Calculated properties

DD-PBE0 on HSE06 geometries run on hexagonal lanthanum oxide, Vac_O defect, charge +1, spin 1/2, on the O site with 6 La at a mean 2.73 Å, about D3d symmetry, nucleus: La with 6 O at 2.30 to 2.72 Å, with the most spin, mean of 6 alike (remark: the isotropic part lacks core polarization) finished: isotropic ¹³⁹La hyperfine coupling a = 124 MHz, axial ¹³⁹La hyperfine coupling b (A∥ = a + 2b) = 21.6 MHz
PBEsol on HSE06 geometries run on HZO (space group Pc, monoclinic), La_Hf defect, polar orthorhombic phase, Hf and Zr in alternate (001) planes, charge +2, spin 3/2, about C1 symmetry, nucleus: La with 8 O at 2.29 to 2.95 Å, part of the defect, 4.66 Å from the atom with the most spin (remark: a lower, rearranged state exists; the defect's images may have set the spin's place; the isotropic part lacks core polarization) finished: isotropic ¹³⁹La hyperfine coupling a = 28.4 MHz, axial ¹³⁹La hyperfine coupling b (A∥ = a + 2b) = 14.4 MHz
PBEsol on HSE06 geometries run on monoclinic HfO2 (space group P21/c), La on Hf's site next to a vacancy of O, charge -2, spin 1/2, on the O site with 3 Hf at a mean 2.08 Å, about C1 symmetry, nucleus: La with 7 O at 2.25 to 3.15 Å, part of the defect, 3.49 Å from the atom with the most spin (remark: hardly checked against measurements for such a metal; the isotropic part lacks core polarization) finished: isotropic ¹³⁹La hyperfine coupling a = -9.31 MHz, axial ¹³⁹La hyperfine coupling b (A∥ = a + 2b) = 6.03 MHz